First-principles data

Within r2SCAN, Sc₂Zr (#12) is found to have an average Sc Bader charge of 0.78 e and an average Zr Bader charge of -1.56 e.
Within r2SCAN, SrMnAuP (#129) is found to have an average Sr Bader charge of 1.43 e, an average Mn Bader charge of 0.76 e, an average Au Bader charge of -0.60 e and an average P Bader charge of -1.59 e.